- Zr2IrGe2 (C2/m): r2SCAN unscreened Drude ħω_p 3.16 eV, lowest principal unscreened plasma frequency 2.38 eV, energy of the lowest plasmon mode 18.49 eV, solar absorptance of an opaque sample 47 %, daylight transmission at 10 nm thickness 21 %, hyperbolic bandwidth 0.00 eV
- BiAgMg2 (P4/mmm, #123): r2SCAN unscreened Drude ħω_p 7.40 eV, lowest principal unscreened plasma frequency 6.80 eV, energy of the lowest plasmon mode 11.69 eV, negative of the ratio of the real to the imaginary part of the permittivity at 633 nm 1.1, solar absorptance of an opaque sample 21 %, daylight transmission at 10 nm thickness 21 %
- Zr4Y3 (P63/m, #176): r2SCAN unscreened Drude ħω_p 2.04 eV, energy of the lowest plasmon mode 8.84 eV, negative of the ratio of the real to the imaginary part of the permittivity at 633 nm 0.03, solar absorptance of an opaque sample 40 %, daylight transmission at 10 nm thickness 19 %, hyperbolic bandwidth 0.00 eV
- Ba3Si2N2 (P21/m, #11): r2SCAN+rVV10 unscreened Drude ħω_p 1.91 eV, lowest principal unscreened plasma frequency 0.40 eV, energy of the lowest plasmon mode 1.04 eV, spectral width of the transmission window above the plasmon 0.00 eV, solar absorptance of an opaque sample 70 %, daylight transmission at 10 nm thickness 52 %
- ScZrAu4 (P4/mmm): r2SCAN unscreened Drude ħω_p 3.42 eV, lowest principal unscreened plasma frequency 1.81 eV, energy of the lowest plasmon mode 11.71 eV, solar absorptance of an opaque sample 51 %, daylight transmission at 10 nm thickness 20 %, hyperbolic bandwidth 0.00 eV
- In3Te4 (P-43m): r2SCAN+rVV10 unscreened Drude ħω_p 3.10 eV, energy of the lowest plasmon mode 0.97 eV, spectral width of the transmission window above the plasmon 0.00 eV, solar absorptance of an opaque sample 69 %, daylight transmission at 10 nm thickness 61 %, average interband ε₂ between 800 and 2500 nm 1.7
- Pd9Sc2La (P4/mmm, #123): r2SCAN unscreened Drude ħω_p 3.96 eV, lowest principal unscreened plasma frequency 3.53 eV, energy of the lowest plasmon mode 9.65 eV, solar absorptance of an opaque sample 49 %, daylight transmission at 10 nm thickness 13 %, hyperbolic bandwidth 0.00 eV
- Bi2AuPtBa (P21/m, #11): r2SCAN+rVV10 unscreened Drude ħω_p 3.49 eV, lowest principal unscreened plasma frequency 2.51 eV, energy of the lowest plasmon mode 11.00 eV, solar absorptance of an opaque sample 45 %, daylight transmission at 10 nm thickness 30 %, hyperbolic bandwidth 0.00 eV
- Zn2Ni5Sb (I4/mmm, #139): r2SCAN unscreened Drude ħω_p 4.59 eV, lowest principal unscreened plasma frequency 4.32 eV, energy of the lowest plasmon mode 16.80 eV, negative of the ratio of the real to the imaginary part of the permittivity at 633 nm 0.50, solar absorptance of an opaque sample 39 %, daylight transmission at 10 nm thickness 32 %
- NiGdP (P63/mmc, #194): r2SCAN unscreened Drude ħω_p 3.37 eV, lowest principal unscreened plasma frequency 2.16 eV, energy of the lowest plasmon mode 16.70 eV, solar absorptance of an opaque sample 55 %, daylight transmission at 10 nm thickness 39 %, hyperbolic bandwidth 0.00 eV
- Zn3Ir (P63/mmc, #194): r2SCAN unscreened Drude ħω_p 6.04 eV, lowest principal unscreened plasma frequency 5.52 eV, energy of the lowest plasmon mode 16.90 eV, negative of the ratio of the real to the imaginary part of the permittivity at 633 nm 0.49, solar absorptance of an opaque sample 33 %, daylight transmission at 10 nm thickness 30 %
- Ga8Ag2Rh (C2/m, #12): r2SCAN unscreened Drude ħω_p 5.16 eV, lowest principal unscreened plasma frequency 4.08 eV, energy of the lowest plasmon mode 14.10 eV, negative of the ratio of the real to the imaginary part of the permittivity at 633 nm 0.25, solar absorptance of an opaque sample 31 %, daylight transmission at 10 nm thickness 11 %